Computed values

Q: What does LAK give for intermetallic Ni3Au3Sn2 (Pm)?
A: The electronic density of states near the Fermi level (within about 0.2 eV) is 0.499 states/eV per atom.

Task: estimate the rev-vdW-DF2 result for Si4C3Ge (P3m1).
Answer: electronic density of states near the Fermi level (within about 0.2 eV) 0.220 states/eV per atom